DFT results

6H-PuAl3 / r2SCAN / mean Bader charge on plutonium atoms: 0.55 e / mean Bader charge on aluminum atoms: -0.18 e
C16H15N3O2 (Cc, monoclinic) / r2SCAN+rVV10 / mean Bader charge on carbon atoms: 0.18 e / mean Bader charge on hydrogen atoms: 0.07 e / mean Bader charge on oxygen atoms: -1.17 e / mean Bader charge on nitrogen atoms: -0.55 e
La3Ge2S8I (C2/c) / r2SCAN+rVV10 / mean Bader charge on lanthanum atoms: 1.97 e / mean Bader charge on germanium atoms: 1.43 e / mean Bader charge on sulfur atoms: -1.02 e / mean Bader charge on iodine atoms: -0.60 e
SrPdSn6 (Amm2, orthorhombic) / r2SCAN / mean Bader charge on strontium atoms: 1.35 e / mean Bader charge on palladium atoms: -0.74 e / mean Bader charge on tin atoms: -0.10 e